{"compound": "formation of the ReS⁺/S⁻ ion pair in electron collisions with free ReS2 molecules", "method": "CCSD(T)//ωB97X-D3(BJ)", "remark": "not checked against measurements; some of this molecule's thresholds have a large triples correction", "thermodynamic energy threshold E_thr at 0 K [eV]": 10.98}
{"compound": "Cl⁻ production by DEA to gas-phase ZrCl(NH2) with Zr(NH2) as the neutral fragment", "method": "PBE0-D3(BJ)//ωB97X-D3(BJ)", "remark": "not checked against measurements; a ground state's spin is unsure", "thermodynamic energy threshold E_thr at 0 K [eV]": 1.83}